First-principles data

Crystal & Space group & System & Theory & Remark & Result & measured \\
\hline
TiPtSe3Te & #156 & neutral antisite Se on the Te sublattice (Se_{Te}), supercell size: 24 atoms & vdW-DF & - & average DOS within approximately ±0.4 eV of the Fermi level 0.425 states/eV per atom & - \\
Y8ZnP3Te4 & #166 & As at the P position (As_{P}), site fraction 1/6 & r2SCAN & - & average DOS within approximately ±0.4 eV of the Fermi level 0.400 states/eV per atom & - \\
ilmenite-type MgGeO3 & R-3 & Ru substituting for Ge, 12.5% Ru & r2SCAN & - & computed E_gap (HOMO-LUMO) 0.754 eV & - \\
Bi2Sb2TeSe5 & - & 2D slab & PBEsol & - & ionisation energy 5.57 eV & - \\
GaAl4Sb5 (100) & #119 & t_film = 6.5 Å & HSE03 & - & computed direct band gap 0.852 eV & Al0.8Ga0.2Sb (alloy, F-43m): band gap = 1.49 eV (300 K, cast ingot, p-type 8.6e17 to 2.8e18 cm-3, optical) \\
Nb5C2 (110) & #15 & t_film = 10.0 Å & r2SCAN & - & work function φ 3.85 eV & - \\
trirutile Cr2TeO6 & - & - & r2SCAN & - & magnetic moment per atom 0.67 μ_B/atom & - \\
Sr2Au3Ga & Pmm2 & Al substituting for Ga, 1 in 4 & r2SCAN & - & substitution energy 0.13 eV & - \\
TlCO2H (001) & #52 & t_film = 11.7 Å & HSE06 & - & computed E_g 4.29 eV & - \\
HgMnO3 & #148 & neutral O vacancy (V_{O}), supercell size: 40 atoms & PBE0 & - & computed largest eigenvalue gap in the neighborhood of the Fermi level 2.015 eV; computed E_gap (HOMO-LUMO) 2.015 eV; net spin magnetisation per cell 0.000 μ_B; maximum local spin moment 2.864 μ_B & - \\
Ag2Ga2Se3Po & #5 & Cl at the Se position (Cl_{Se}) (site 1 of 2), site fraction 1/12 & PBEsol & - & computed E_gap (HOMO-LUMO) 0.000 eV & - \\
Cu2In2Sb & C2/m & (100) surface, 4.3 Å film & r2SCAN & - & average DOS within approximately ±0.2 eV of the Fermi level 0.744 states/eV per atom & - \\
Sn2Si5Ge7 & #119 & Sb at the Sn position (Sb_{Sn}), site fraction 1/4 & r2SCAN & - & a 4.029 Å; unit-cell edge length c 40.15 Å; average distance from the impurity site to the 4 nearest atoms 2.646 Å; relative change in mean atomic volume 0.166 % & - \\
NaAgMnTe2 & #156 & Bi at the Te position (Bi_{Te}) (next to 1 Ag and 3 Mn), site fraction 1/12 & LDA & not the ground state & net spin magnetisation per cell 29 μ_B; maximum local spin moment 4.085 μ_B & - \\
Sc6AgTe2 & P-62m & neutral Ag-on-Sc antisite (4-fold site), 27-atom cell & PBEsol & - & average DOS within approximately ±0.4 eV of the Fermi level 1.029 states/eV per atom & - \\
NaInGe2O6 pyroxene & - & neutral interstitial F (F_{i}), 40-atom supercell, referenced to the pure elements & HSE06 & - & defect formation energy 0.24 eV & - \\
δ′-Ti2N & #141 & Au at the Ti position (Au_{Ti}), site fraction 1/20 & PBEsol & - & average DOS within approximately ±0.4 eV of the Fermi level 0.545 states/eV per atom & - \\
Ni4CuSe8 (001) & #216 & t_film = 4.9 Å & r2SCAN+rVV10 & - & computed E_g 0.00 eV & - \\
PtPd5 (010) & #12 & t_film = 8.2 Å & r2SCAN & - & avg. NN distance r_NN 2.686 Å; film thickness t from the outermost nuclear positions 6.763 Å; minimum distance between any two atoms 2.681 Å & - \\
Rb2ZrCl4Br2 & #87 & - & MACE-MPA-0 (machine-learned potential) & - & compression modulus 4 GPa & - \\
GaO & #71 & - & r2SCAN & - & V/N 13.5 Å³/atom & - \\
YAgIn5 & #123 & Cd at the In position (Cd_{In}) (12-fold site), site fraction 1/20 & LDA & doubtful: it includes the strain energy of another functional's geometry & substitution energy -0.09 eV & - \\
YWB4 & Pbam & - & HSE06 & doubtful: the k-points may have missed a band edge, or a crossing of bands & computed E_g 0.58 eV & - \\
LaScAl4 & #216 & - & sX-LDA & - & average DOS within approximately ±0.4 eV of the Fermi level 0.556 states/eV per atom & - \\